{"compound": "Ti₃HfC₄", "space_group": "Pm-3m", "method": "DFT (PBEsol)", "G [GPa]": 187, "modulus of elasticity in tension [GPa]": 452}
{"compound": "RuLaGe", "space_group": "P4/nmm", "method": "r2SCAN+rVV10", "G [GPa]": 37, "modulus of elasticity in tension [GPa]": 96}